Computed values

ordered Ga0.125Al0.875N [Cm], N 1s level; hybrid DFT (HSE06); binding energy relative to the valence band maximum 393.92 eV
SmIrSi3 [I4mm]; r2SCAN + SOC (remark: The undoped crystal's own electrons and holes change the coefficient by 10 μV/K or more up to 10²¹ per cm³ at 300 K, up to 10²¹ at 600 K and up to 10²¹ at 900 K, and the second set's often at heavier doping and lower temperature too. Those values hang on the overlap, and on giving electrons and holes the same relaxation time. In the DFT code and without spin-orbit coupling, HSE06 gives these bands no gap); thermopower S (undoped, T = 300 K) 2 μV K⁻¹; thermopower S (undoped, T = 600 K) 4 μV K⁻¹; thermopower S (undoped, T = 900 K) 5 μV K⁻¹